Computed values

Cu2ZnO4 in I41/amd, +1% biaxial strain in the (110) plane / GGA-PBE / energy relative to the unstrained structure: 0.146 meV per atom / direction-averaged in-plane stress σip (positive for tension): 0.649 GPa
CrTiHfN₃ in No. 107, sheared by +6.75% between the [110] and [001] axes / CHGNet 0.3.0 (machine-learned potential) / energy relative to the unstrained structure: 6.410 meV per atom / shear stress τ: 3.040 GPa
InGa₂N₂Sb in No. 44, biaxially strained by -1% in the (001) plane / GGA-PBEsol (remark: doubtful) / energy relative to the unstrained structure: 1.716 meV per atom
hexagonal boron nitride, +1.5% axial strain in the [11̄00] direction / LDA / energy relative to the unstrained structure: 5.285 meV per atom / uniaxial stress (+ tensile, − compressive): 13.09 GPa
rutile SnO2 in P42/mnm, +1.2% biaxial strain in the (110) plane / r2SCAN+D3(BJ) / energy relative to the unstrained structure: 5.819 meV per atom / direction-averaged in-plane stress σip (positive for tension): 6.302 GPa
MgGeN2 in P3m1, +0.8% uniaxial strain along [0001] / r2SCAN+D3(BJ) / energy relative to the unstrained structure: 0.595 meV per atom / uniaxial stress (+ tensile, − compressive): 2.174 GPa
Pb₂Sn₂I₇Br, isolated sheet, in-plane strain: +1%, biaxial / GGA-PBEsol / energy relative to the unstrained structure: 0.690 meV per atom / avg. in-plane σ2D (tension > 0): 0.187 N/m
Ba₂ZrTiO₆ in No. 123, biaxially strained by +2% in the (110) plane / r²SCAN / energy relative to the unstrained structure: 10.79 meV per atom / direction-averaged in-plane stress σip (positive for tension): 6.364 GPa
TiW in No. 65, (001) biaxial strain, ε∥ = +2%, ε⊥ = 0 / EAM (force field) / energy relative to the unstrained structure: 18.39 meV per atom / direction-averaged in-plane stress σip (positive for tension): 8.514 GPa
Ti4Co7Ge6 in Im-3m, +2% uniaxial strain along [111], other dimensions held / GGA-PBEsol / energy relative to the unstrained structure: 5.410 meV per atom / uniaxial stress (+ tensile, − compressive): 6.655 GPa
chalcopyrite CdSnSb₂, biaxially strained by -0.75% in the (001) plane / GGA-PBEsol / energy relative to the unstrained structure: 0.811 meV per atom / direction-averaged in-plane stress σip (positive for tension): -0.388 GPa
InAlO3 in R32, -2% biaxial strain in the (10-10) plane / GGA-PBEsol / energy relative to the unstrained structure: 9.220 meV per atom / direction-averaged in-plane stress σip (positive for tension): -6.773 GPa
kesterite CZTSe in No. 82, biaxially strained by +1% in the (100) plane / SevenNet-0 (machine-learned potential) / energy relative to the unstrained structure: 0.679 meV per atom / direction-averaged in-plane stress σip (positive for tension): 0.453 GPa
MgMn₆Ga₃As₃ in No. 187, (0001) biaxial strain, ε∥ = +2.4%, ε⊥ = 0 / PET-OMat-S (machine-learned potential) / energy relative to the unstrained structure: 14.00 meV per atom / direction-averaged in-plane stress σip (positive for tension): 5.879 GPa
scandium aluminate in No. 12, biaxially strained by -0.8% in the (001) plane / GGA-PBEsol / energy relative to the unstrained structure: 1.712 meV per atom / direction-averaged in-plane stress σip (positive for tension): -2.756 GPa
TiTaSi₂ in No. 187, sheared by +3.38% between the [112̄0] and [0001] axes / PET-OMAD-S (machine-learned potential) / energy relative to the unstrained structure: 8.104 meV per atom / shear stress τ: 5.074 GPa
In₅N₂P₂As in No. 119, biaxially strained by +1% in the (001) plane / GGA-PBEsol / energy relative to the unstrained structure: 1.225 meV per atom / direction-averaged in-plane stress σip (positive for tension): 0.957 GPa
zirconium germanate in No. 119, (110) biaxial strain, ε∥ = +3%, ε⊥ = 0 / SevenNet-0 (machine-learned potential) / energy relative to the unstrained structure: 24.64 meV per atom / direction-averaged in-plane stress σip (positive for tension): 9.559 GPa
ZrCl4 in P2/c, -3% uniaxial strain along [010] / MACE-MPA-0+D3(BJ) (machine-learned potential) / energy relative to the unstrained structure: 1.562 meV per atom / uniaxial stress (+ tensile, − compressive): -0.614 GPa
CoWP in No. 62, sheared by +1.2% between the [010] and [001] axes / PET-MAD-S 1.6 (machine-learned potential) / energy relative to the unstrained structure: 0.496 meV per atom / shear stress τ: 1.125 GPa
In3GaN4 in Pm, +1% biaxial strain in the (010) plane / PET-MAD-S 1.6+D3(BJ) (machine-learned potential) / energy relative to the unstrained structure: 2.325 meV per atom / direction-averaged in-plane stress σip (positive for tension): 2.635 GPa
AgCu₂Sn in No. 38, biaxially strained by +0.75% in the (100) plane / PET-MAD-S 1.6 (machine-learned potential) / energy relative to the unstrained structure: 0.620 meV per atom / direction-averaged in-plane stress σip (positive for tension): 0.866 GPa
Si₂GeSn in No. 160, +2.4% axial strain in the [11̄00] direction / LDA / energy relative to the unstrained structure: 4.799 meV per atom / uniaxial stress (+ tensile, − compressive): 2.641 GPa
HfTiN in Cmmm, +1.2% uniaxial strain along [010] / MACE-MPA-0 (machine-learned potential) / energy relative to the unstrained structure: 1.620 meV per atom / uniaxial stress (+ tensile, − compressive): 3.063 GPa